First-principles data

Compound  Space group  Method  Net magnetic moment [μB/atom]  lab value
Li2PaGeSe4  P2/m  DFT (r2SCAN)  0.12  -
Sr2YMnS5  Cmc21  DFT (r2SCAN)  0.00  -
RbLiPuCl₆  P3̄1c  r2SCAN+rVV10  0.44  -
Y₂Mn₂B₂C  C2/m  DFT (r2SCAN)  0.49  -
Gd₃Lu₅O₁₂  P1  DFT (r2SCAN)  0.35  -
K₂LiMn(CO₃)(PO₄)  P2₁/m  r2SCAN+U  0.00  -
V₂Mn₃  I4/mmm  DFT (r2SCAN)  0.00  -
K4FeP2S8  P-1  r2SCAN+rVV10  0.13  -
ScFeRu₄Ga₂  P4/mmm  DFT (r2SCAN)  0.00  -
NaCuPuS₃  Cmcm  DFT (r2SCAN)  0.67  -
Ce5Am3N8  R-3m  DFT (r2SCAN)  0.00  -
CaCo₂Ga  Pmma  DFT (r2SCAN)  0.81  -
La₄CoCu₃  P4/mmm  DFT (r2SCAN)  0.00  -
Na₂TlPbCl₆  R3  r2SCAN+rVV10  0.00  -
CePdGa₅  P4/mmm  DFT (r2SCAN)  0.00  -
CuIn2GeO6  P1  r2SCAN+U  0.00  -
CoPd2  Pnma  DFT (r2SCAN)  0.93  -
AgUI₆  P3̄1m  r2SCAN+rVV10  0.00  -
Rb₂CoRh₂S₄  Fmmm  DFT (r2SCAN)  0.33  -
Cs₂U₂PuTe₆  C2/m  r2SCAN+rVV10  0.91  -
K4UNb3O12  Im-3m  r2SCAN+U  0.00  -
Nb₅Mo₄Mn  P4/mmm  DFT (r2SCAN)  0.00  -
Y₂Ni₁₇  P6₃/mmc  DFT (r2SCAN)  0.48  saturation moment per atom 0.242 μB (magnetic measurement)
Cs₄LiCa₃Br₁₂  Im3̄m  r2SCAN+rVV10  0.05  -
La₆Ni₃Cu  P2₁/m  DFT (r2SCAN)  0.06  -
Li5Mn6O12  P1  r2SCAN+U  0.00  -
Cu₂(SO₄)₃  C2/c  DFT (r2SCAN)  0.00  -
WFe₃Si₂  P4/mmm  DFT (r2SCAN)  0.00  -
LaFe5  P6/mmm  DFT (r2SCAN)  2.06  -
La₂Sn  I4/mmm  DFT (r2SCAN)  0.00  -
NbMo₂Se₂S₄  R3m  r2SCAN+rVV10  0.00  -
Ca₂Fe₂O₇  Imma  r2SCAN+U  0.00  -